Calculations on a Si dangling bond (backed by three Si, a centre of the Pb family) near the interface of SiO2/Si(001) (0.9 Å into the Si from interface 1, total charge 0, reaction: Si• + H2 → Si-H + H) with HISS (remark: one path at one site in one model; the released atom ends up bonded, not free; the products have a lower arrangement; the same calculation in HSE06 missed its lab check) yield an energy of the final state relative to the neutral dangling bond alone and H2 in the gas of 0.21 eV. With RPBE, we obtain for a Ge dangling bond back-bonded to three O atoms near the GeO2/Ge(110) interface (2.0 Å into the amorphous GeO2 from interface 2, total charge 0, reaction: Ge• + H2 → Ge-H + H) (remark: one path at one site in one model; an end point may not be fully relaxed; the end is hardly a minimum; not checked against measurements) an energy of the final state relative to the neutral dangling bond alone and H2 in the gas of 1.69 eV.